Computed values

tetragonal HfTiInAl [P4mm] | DFT (r2SCAN) | energy of formation -0.34 eV per atom
orthorhombic BaSrAg4Al2 [Amm2], m/n superlattice, m = 1, n = 1 | mBEEF (remark: doubtful: it includes the strain energy of another functional's geometry) | energy of formation -0.30 eV per atom
orthorhombic Ag2Ga [Cmcm] | hybrid DFT (HSE06) | energy of formation -0.03 eV per atom
monoclinic CoNi3Al2 [Cm] | PET-OMat-S (machine-learned potential) | energy of formation -0.33 eV per atom
monoclinic USbAsO6 [Cm], m/n superlattice, m = 1, n = 1 | MACE-MPA-0+D3(BJ) (machine-learned potential) | energy of formation -2.24 eV per atom
tetragonal LaPd2SbP [P4/nmm] | DFT (LDA) (remark: doubtful: it includes the strain energy of another functional's geometry) | energy of formation -1.00 eV per atom
tetragonal Zr4Ni [I4/m] | DFT (r2SCAN) | energy of formation -0.10 eV per atom
Pd2NiPtSi2 [P21/m], 4 + 4 superlattice | N12 | energy of formation -0.78 eV per atom
orthorhombic CaIrO3 [Cmcm] | DFT (LDA) (remark: doubtful: it includes the strain energy of another functional's geometry) | energy of formation -2.09 eV per atom
tetragonal TiMoCu [P4/nmm] | DFT (r2SCAN) | energy of formation -0.17 eV per atom
Cr2B [I4/mcm] | r2SCAN+rVV10 | energy of formation -0.24 eV per atom
tetragonal MoWFe2Pt4 [P4/mmm], m/n superlattice, m = 1, n = 1 | DFT (r2SCAN) | energy of formation -0.31 eV per atom